Formula; Case; Theory; Bond length from Fe to the ligand's O [Å]; Shortest bond length from Fe to water [Å]; Longest bond length from Fe to water [Å]
[Fe(NO₃)₂(H₂O)₄]+ (solvent: water); "octahedral, sextet, ligand bound by 2 O; ligand, in any protonation state: nitrate"; B3LYP-D4/C-PCM with no outer waters; 2.002; 2.040; 2.078